orthorhombic Eu2 I2 O1 (Ibam) was studied in r2SCAN, where its cell volume per atom equals 30.8 Å³/atom.
Within r2SCANh, tetragonal Cs1 Li1 Te1 (P4/nmm) is found to have a formation energy per atom of -1.29 eV/atom.
Within r2SCAN, orthorhombic ordered Cs$_{0.2}$Rb$_{0.8}$Br (Cmcm) is found to have a cell volume per atom of 44.4 Å³/atom.
Within r2SCAN, trigonal Cu1 H6 La1 Ni4 (P3m1) is found to have a cell volume per atom of 8.7 Å³/atom.
Within r2SCANh, orthorhombic K2 Li1 Lu1 P2 (Ibam) is found to have a cell volume per atom of 26.8 Å³/atom.
Within PBE, hexagonal Cu1 La1 Si1 (P6$_3$/mmc) is found to have a formation energy per atom of -0.62 eV/atom.
Within r2SCAN, monoclinic Fe1 In1 Mg1 S4 (P2$_1$/m) is found to have a cell volume per atom of 22.6 Å³/atom.
Within r2SCAN, LiZr2N3 (Immm) is found to have a net magnetic moment μ of 0.00 μB per atom.